DFT results

crystal & symmetry & system & functional & remark & energy of formation [eV] \\
\hline
Ca$_{6}$NbO$_{8}$ & Fm-3m & neutral vacant calcium site, 30-atom supercell, referenced to the pure elements & TM & doubtful: it includes the strain energy of another functional's geometry & 1.4 \\
Al6As5Sb & C222 & neutral As vacancy (site 2 of 3), 24-atom cell, from the pure elements & GAM & doubtful: it includes the strain energy of another functional's geometry & 3.4 \\
Co$_{5}$PtAl$_{6}$ & Cmmm & neutral vacant cobalt site (site 2 of 3), 36-atom supercell, referenced to the pure elements & r2SCAN & doubtful & 1.3 \\
CaYSe2F & P4/nmm & neutral F vacancy, 30-atom cell, from the pure elements & r2SCAN & - & 4.9 \\
Ga5AlAs5Sb & Pm & neutral Ga vacancy (site 4 of 5), 24-atom cell, from the pure elements & r2SCAN & doubtful & 2.5 \\
Cs$_{2}$LiCoC$_{6}$N$_{6}$ & Fm-3m & neutral vacant carbon site, 32-atom supercell, referenced to the pure elements & LDA & doubtful: it includes the strain energy of another functional's geometry & 2.4 \\
MnPd5Bi & P4/mmm & neutral Mn-on-Bi antisite, 28-atom cell, from the pure elements & PET-OMat-S (machine-learned potential) & - & 1.2 \\
GeSiCSn & Pm & neutral vacant germanium site (next to 1 Si and 3 Sn), 32-atom supercell, referenced to the pure elements & PBEsol & - & -0.2 \\